Simulation summary

initially clean Al(110) with 6.7 O atoms added per nm², recoil ejection of O from the surface, PKA: outermost O with 2 O–Al bonds to the surface, direction: outward normal, cell: 0.90 nm², temperature: 0 K by r²SCAN -> mean O-Al bond length between it and the substrate before the kick 1.73 angstrom, Bader charge on the kicked O atom before the kick -1.65 e, pre-recoil average Bader net charge of the aluminum atoms bonded to it 2.46 e